Calculated properties

Q: What does ωB97X-D3(BJ) give for the TS of the protolysis TiI4(g) + HBr(g) → TiBrI3(g) + HI(g) (singlet PES)?
A: The H-I distance (forming bond) is 1.82 Å and the H-I Mayer bond order (forming bond) is 0.55.

Task: estimate the ωB97X-D3(BJ) result for the product complex (PC) for TiH2I2 + H2 → TiH3I + HI (protolysis, gas phase) (spin-zero state).
Answer: H-I distance (bond that the reaction forms) 1.62 Å and H-I Mayer bond order (bond that the reaction forms) 0.95

Q: What does ωB97X-D3(BJ) give for the pre-reaction complex of the gas-phase protolysis NbI5 + CH3CH(CH3)OH → Nb(CH3CH(CH3)O)I4 + HI (spin-zero state)?
A: The H-I distance (bond that the reaction forms) is 2.87 Å and the H-I Mayer bond order (bond that the reaction forms) is 0.00.